1. Cs<sub>4</sub>Mn<sub>3</sub>SnCl<sub>12</sub> (Im-3m): r²SCAN+U+rVV10 conduction-band effective mass 0.77 mₑ
2. C<sub>2</sub>H<sub>15</sub>MgNO<sub>11</sub>S (P-1): r²SCAN+rVV10 principal component of the electric field gradient at the nitrogen site 2.02 ×10²¹ V/m², η of the EFG at N 0.09, unsigned quadrupole coupling constant (QCC) of N 0.999 MHz, frequency of the uppermost N NQR line 0.773 MHz, principal component of the electric field gradient at the sulfur site -0.54 ×10²¹ V/m², η of the EFG at S 0.64